Within DD-RSH-CAM, Si_i in tetragonal ZrO2 (remark: a further charge may be stable; a lower state may be missing; the guest may have taken a host atom's site; this method missed its lab check) is found to have a lowest stable charge state of 0.00 e.